Crystal & Space group & Method & Remark & Formation energy from the elements [eV per atom] \\
\hline
Hg2CdTe3 & I4/mmm, tetragonal & r²SCAN+SOC & doubtful: it includes the strain energy of another functional's geometry & -0.2 \\